hydroxylated (010) β-Ga₂O₃ (OH coverage: 5.8 nm⁻² terminal, 5.8 nm⁻² bridging), band of the O-H stretch of hydrogen-bonded OH bonded to two Ga (the 3rd highest in wavenumber of 4 such; 2 modes per cell), cell area 1.4 nm² by r²SCAN+rVV10 (remark: noisy force constants) -> longitudinal Cartesian force constant between the bonded atoms 37.0 eV/Å²